Simulation summary

With PBE0, we obtain for P substituting for S (next to 1 Zn) in ordered Y2Mg0.5Zn0.5S4 in F-43m (12.5% P doping) a calculated widest gap near the Fermi level of 0.730 eV, a calculated gap between filled and empty levels of 0.000 eV, a net spin moment of the cell of 1 μB and a largest spin moment on one atom of 0.337 μB.

With PBE0, we obtain for GeSi2N4 in Pm a calculated widest gap near the Fermi level of 6.105 eV and a calculated gap between filled and empty levels of 6.105 eV.

With B3LYP, we obtain for neutral antisite Ge on the Si sublattice (site 1 of 5) in ordered Si0.5Ge0.5 in P1 (30-atom supercell) (remark: doubtful: the step to a band edge, which was taken from another method's bands, may not hold here) a calculated widest gap near the Fermi level of 1.607 eV and a calculated gap between filled and empty levels of 1.607 eV. In the lab, Si0.5Ge0.5 (alloy, amorphous) shows an optical gap of 1.45 eV (film, hydrogenated a-Si,Ge:H, about 50 at.% Ge, glow discharge, Tauc plot).

With DFT-PBEsol, we obtain for Ge substituting for Al in AlN in F-43m (12.5% Ge) a calculated widest gap near the Fermi level of 3.128 eV and a calculated gap between filled and empty levels of 0.000 eV. When undoped AlN (zinc blende, F-43m) is measured, the band gap is 5.34 eV (indirect).

Calculations on half-Heusler TiPtGe in F-43m with rVV10 yield a calculated widest gap near the Fermi level of 0.828 eV and a calculated gap between filled and empty levels of 0.828 eV.

With PBE0, we obtain for Bi substituting for Se (next to 4 Zn) in CdZn2Se3 in P3m1 (1 in every 12 substituted) a calculated widest gap near the Fermi level of 0.812 eV and a calculated gap between filled and empty levels of 0.000 eV.

Calculations on neutral antisite S on the Se sublattice (site 2 of 7) in ordered W0.25Mo0.75S0.25Se1.75 in P3m1 (36-atom supercell) with HSE06@PBE yield a calculated widest gap near the Fermi level of 1.124 eV and a calculated gap between filled and empty levels of 1.124 eV.

With HSEsol, we obtain for a neutral interstitial O atom in clausthalite (PbSe) (32-atom supercell) a calculated widest gap near the Fermi level of 0.779 eV and a calculated gap between filled and empty levels of 0.779 eV. When undoped PbSe (halite, Fm-3m) is measured, the band gap is 0.27 eV.

With DFT-PBEsol, we obtain for marcasite FeS2 in Pnnm a calculated widest gap near the Fermi level of 0.945 eV and a calculated gap between filled and empty levels of 0.945 eV.

With hybrid DFT (HSE06), we obtain for HfZrS2Se2 in P-3m1 a calculated widest gap near the Fermi level of 0.889 eV and a calculated gap between filled and empty levels of 0.889 eV.

Calculations on Ge substituting for Al (site 1 of 2) in ScInAl2S6 in R3 (1 in every 8 substituted) with DFT (r2SCAN) yield a calculated widest gap near the Fermi level of 0.931 eV and a calculated gap between filled and empty levels of 0.103 eV.

Calculations on Bi substituting for Sn in SnSi2Ge3 in I-4m2 (1 in 5) with DFT (LDA) yield a calculated widest gap near the Fermi level of 0.279 eV and a calculated gap between filled and empty levels of 0.000 eV.

Calculations on vanadium substituting for Ga in rhombohedral GaF3 (1 in every 8 substituted) with DFT-PBE yield a calculated widest gap near the Fermi level of 3.755 eV and a calculated gap between filled and empty levels of 0.436 eV. When undoped GaF3 (rhombohedral, R-3c) is measured, the band gap is 9.6 eV.

With DFT (r2SCAN), we obtain for Pb substituting for In in wurtzite InN (1 in every 18 substituted) a calculated widest gap near the Fermi level of 0.207 eV and a calculated gap between filled and empty levels of 0.000 eV. Experimentally, undoped InN (P63mc) has a band gap of 0.69 eV.

Calculations on Si substituting for Al in InGaAlAs3 in P3m1 (25% Si doping) with hybrid DFT (HSE06) yield a calculated widest gap near the Fermi level of 0.643 eV and a calculated gap between filled and empty levels of 0.000 eV.

Calculations on the neutral N self-interstitial in In5GaN6 in Pmm2 (24-atom supercell) with PBE0 (remark: doubtful: the moment doesn't fit the electron count, so bands are partly filled on this k-mesh) yield a calculated widest gap near the Fermi level of 0.218 eV, a calculated gap between filled and empty levels of 0.000 eV, a net spin moment of the cell of 1.5 μB and a largest spin moment on one atom of 0.497 μB.

Calculations on a neutral interstitial F atom in ordered Sn0.5Ge0.5O2 in Cmmm (24-atom supercell) with HSE06@PBE yield a calculated widest gap near the Fermi level of 3.043 eV, a calculated gap between filled and empty levels of 3.043 eV, a net spin moment of the cell of 1 μB and a largest spin moment on one atom of 0.425 μB.

Calculations on Zr substituting for Hf in ordered PbHf0.5Ti0.5O3 in Amm2 (1 in every 4 substituted) with DFT (r2SCAN) yield a calculated widest gap near the Fermi level of 3.197 eV and a calculated gap between filled and empty levels of 3.197 eV.

Calculations on I substituting for Se in CdBeSeTe in P3m1 (1 in every 9 substituted) with DFT-PBE yield a calculated widest gap near the Fermi level of 1.151 eV and a calculated gap between filled and empty levels of 0.000 eV.

With hybrid DFT (HSE06), we obtain for Br substituting for I in a sheet of MgI2 (1 in every 24 substituted) a calculated widest gap near the Fermi level of 4.614 eV and a calculated gap between filled and empty levels of 4.614 eV.

With DFT (LDA), we obtain for Bi substituting for Te in ordered Mg0.25Cd0.5Zn0.25Te in I-4 (12.5% Bi doping) a calculated widest gap near the Fermi level of 0.621 eV and a calculated gap between filled and empty levels of 0.000 eV.

Calculations on Sn substituting for Sb in a sheet of ScSbSeTe2 (1 in 7) with DFT-PBEsol yield a calculated widest gap near the Fermi level of 0.879 eV and a calculated gap between filled and empty levels of 0.000 eV.

Calculations on ordered HfS1.5Se0.5 in P3m1 with r2SCAN+rVV10 yield a calculated widest gap near the Fermi level of 0.833 eV and a calculated gap between filled and empty levels of 0.833 eV.

With revPBE, we obtain for calcite LuBO3 in R-3c a calculated widest gap near the Fermi level of 5.319 eV and a calculated gap between filled and empty levels of 5.319 eV.